DFT results

crystal  space group  method  remark  formation energy from the elements [eV per atom]
LaNi2AsN  Cmcm  r²SCAN  -  -0.87
Zr₂TiFe₂Cu  I4/mmm  MS2  doubtful: it includes the strain energy of another functional's geometry  -0.21
Pt₄BiSb₃Se₄  Cm  BEEF-vdW  -  -0.36
Rb₂KTa₃O₉  P3m1  PBEsol  -  -2.68
Sr₂Cu₄Ga₃Sn  P4̄m2  r²SCAN  -  -0.32
Sr₄NbSb₃O₁₄  Cm  r²SCAN  -  -2.53
Mg₅AgSn₄  P4/mmm  r²SCAN  -  -0.09
La₄GeP₂  Cmcm  HSE06  doubtful: it includes the strain energy of another functional's geometry  -1.33